DFT results

With r2SCAN+rVV10, we obtain for C6H9AsO6 (R3c) an electron DOS effective mass of 14 m0, a conduction band effective density of states Nc at 300 K of 1.3e+21 cm⁻³, a ΔE to next CB of 0.00 eV, a mh* of 9.1 m0, a valence-band density-of-states effective mass of 6.8 m0 and a valence-band effective DOS at 300 K of 4.5e+20 cm⁻³.
With DFT-r2SCAN, we obtain for Pb4Gd3BiO14 (lead gadolinium bismuth oxide) (R-3m) an electron DOS effective mass of 0.45 m0, a conduction band effective density of states Nc at 300 K of 7.5e+18 cm⁻³, a splitting between the lowest CB and the next like-spin CB of 1.92 eV, an energy of the opposite-spin conduction band minimum above the CBM of 0.02 eV, a mh* of 1.6 m0 and a valence-band density-of-states effective mass of 2.1 m0.
With r2SCAN+rVV10, we obtain for Cs2MgCrS4 (Fddd) an electron DOS effective mass of 7.4 m0, a conduction band effective density of states Nc at 300 K of 5e+20 cm⁻³, a splitting between the lowest CB and the next like-spin CB of 0.00 eV, a mh* of 16 m0, a valence-band density-of-states effective mass of 9.7 m0 and a valence-band effective DOS at 300 K of 7.6e+20 cm⁻³.
With DFT-r2SCAN, we obtain for SrRuO4Cl (P-1) an electron DOS effective mass of 5.7 m0, a conduction band effective density of states Nc at 300 K of 3.5e+20 cm⁻³, a splitting between the lowest CB and the next like-spin CB of 0.02 eV, an energy of the opposite-spin conduction band minimum above the CBM of 0.24 eV, a mh* of 8.5 m0 and a valence-band density-of-states effective mass of 6.3 m0.
With DFT-r2SCAN, we obtain for ScMgRhSn (F-43m) an electron DOS effective mass of 4.1 m0, a conduction band effective density of states Nc at 300 K of 2.1e+20 cm⁻³, a ΔE to next CB of 1.34 eV, a mh* of 0.46 m0, a valence-band density-of-states effective mass of 2.7 m0 and a valence-band effective DOS at 300 K of 1.1e+20 cm⁻³.
With DFT-r2SCAN, we obtain for CeRuH6 (cerium ruthenium hydride) (R-3m) an electron DOS effective mass of 19 m0, a conduction band effective density of states Nc at 300 K of 2.1e+21 cm⁻³, a ΔE to next CB of 0.07 eV, a mh* of 3.4 m0, a valence-band density-of-states effective mass of 16 m0 and a valence-band effective DOS at 300 K of 1.6e+21 cm⁻³.
Calculations on Na5PuO6 (sodium plutonium oxide) (C2/m) with DFT-r2SCAN yield an electron DOS effective mass of 5.7 m0, a conduction band effective density of states Nc at 300 K of 3.4e+20 cm⁻³, a splitting between the lowest CB and the next like-spin CB of 0.02 eV, an energy of the opposite-spin conduction band minimum above the CBM of 0.16 eV, a mh* of 4.4 m0 and a valence-band density-of-states effective mass of 5.1 m0.
With DFT-r2SCAN, we obtain for Sr(NO2)2·H2O (P21) an electron DOS effective mass of 12 m0, a conduction band effective density of states Nc at 300 K of 9.9e+20 cm⁻³, a ΔE to next CB of 0.00 eV, a valence-band density-of-states effective mass of 21 m0, a valence-band effective DOS at 300 K of 2.3e+21 cm⁻³ and an energy separation ΔE to the next valence band of 0.00 eV.